At the r2SCAN with spin–orbit coupling level, RbPt2Se3 (R-3m) shows a hole-band spin splitting of 0.00 meV, a linear-in-k valence-band spin-splitting parameter of 0.00 eV Å, a SOC-induced conduction-band spin splitting of 0.00 meV and a spin-splitting strength α in the conduction band of 0.00 eV Å.